1. pristine RuAl (110) facet, Cl atom (bonded to Al and 2 Ru of the surface) of reacted ClF3 (split into Cl (on Al and Ru), F (on Al and Ru) and 2 × F (on Al)), coverage 1.00 per nm²: PBEsol ΔSCF on r2SCAN+rVV10 geometries (remark: not checked against measurements; other products may be lower) Cl 2p3/2 CLS relative to Cl coordinated to 3 F in an isolated ClF3 molecule, with the pre-adsorption surface work function added -8.89 eV
2. amorphous HfO2 with 6.7 F per nm², band of the antisymmetric Hf-O stretch of O bonded to three Hf (mixed with the Hf-F stretch of F bonded to Hf; skeletal bend at Hf bonded to F and five O; one mode per cell), 1.2 nm² cell: PBEsol (remark: one small patch, and a learned potential made the glass) average length of the stretching bonds 1.964 Å
3. gas-phase reaction InH2(iPr) → InH3 + propene: r2SCAN-D4//PBE0-D3(BJ) (remark: not checked against measurements) reaction enthalpy at 298 K 81.8 kJ/mol
4. crystalline Si3Ge (P-4m2) with 1.9×10²⁰ cm⁻³ of As impurities at 1.56% Ge-site occupancy, ordered alloy, periodic array of neutral dopants, at the undoped r2SCAN lattice, no spin-orbit coupling: r2SCAN (remark: not checked against measurements) doped-to-undoped band velocity ratio at the Fermi surface, corrected for supercell band folding 0.99, Fermi-surface spectral weight of the unfolded band 93 %, fraction of the band's weight on arsenic at the Fermi surface 2.3 %, projected weight of the undoped band on the atom to be replaced, at the Fermi surface 0.6 %
5. CH2NH* dissociation into CH2* + NH* on ScSi(010) with a mixed Sc/Si termination (c < a < b): harmonic transition-state theory on optB88-vdW//rev-vdW-DF2 (remark: the same calculation in rev-vdW-DF2 missed its lab check on barriers; the program warned about an electronic state) decadic logarithm of the forward rate coefficient in s⁻¹ at 200 °C -1.8, decadic logarithm of the forward rate coefficient in s⁻¹ at 300 °C 0.8, decadic logarithm of the forward rate coefficient in s⁻¹ at 400 °C 2.7, 300 °C reverse rate constant per site at unit coverages, log10(k/s⁻¹) 0.5, log10 of the reactive sticking coefficient at 300 °C -0.4
6. amorphous Ga-Zn oxide (Ga:Zn = 1:2), O atom (bonded to 4 Zn; 3.99 Å from the defect) at interstitial H (charge +1; as a hydroxyl; nearest metals Zn at 2.5 Å, Zn at 2.5 Å, Zn at 2.5 Å, Zn at 2.9 Å and Ga at 2.9 Å): HSE06 on r2SCAN geometries (remark: such values missed their lab check; a learned potential made the glass) ¹⁷O quadrupolar coupling constant C_Q 2.84 MHz
7. Si0.5Ge0.5(100)-(2×1), with one Cl on each dimer atom, reaction B2H6 → B2H5* + H*, 1.22 nm² cell: optB88-vdW//r2SCAN+rVV10 (remark: r2SCAN+rVV10 missed its lab check on barriers; a lower path may exist; one random arrangement of the alloy) barrier height measured from the adsorbed state 1.94 eV, ΔE‡ relative to the separated reactants 1.68 eV
8. C2H5 adsorbed on Co/Si-terminated CoSi(100): rev-vdW-DF2 (remark: this method missed its lab check) formation energy relative to CH4(g) and H2(g) 0.75 eV